Simulation summary

r2SCAN+rVV10 run on low-cristobalite SiO2(101) with 4.9 single silanol groups per square nanometre, reaction O-Hf(NEtMe)3* + NH3 → O-Hf(NH2)(NEtMe)2* + HNEtMe (co-reactant's ligand exchange; following O-H* + Hf(NEtMe)4 → O-Hf(NEtMe)3* + HNEtMe; the grafted Hf is bonded to one O and one OH of the surface), 1.63 nm² cell (remark: other bonds change too) finished: Bader charge on the reacting Hf atom in the transition state = 2.59 e, Bader charge on the reacting H atom in the transition state = 0.47 e
r2SCAN+rVV10 run on hydroxylated m-HfO2(001) (7.6 bridging OH nm⁻²), reaction O-Hf(NEtMe)3* + H2O → O-Hf(NEtMe)2(OH)* + HNEtMe (co-reactant's ligand exchange; following O-H* + Hf(NEtMe)4 → O-Hf(NEtMe)3* + HNEtMe; the grafted Hf is bonded to two O and one OH of the surface), 1.06 nm² cell finished: Bader charge on the reacting Hf atom in the transition state = 2.64 e, Bader charge on the reacting N atom in the transition state = -1.24 e, Bader charge on the reacting O atom in the transition state = -1.22 e, Bader charge on the reacting H atom in the transition state = 0.58 e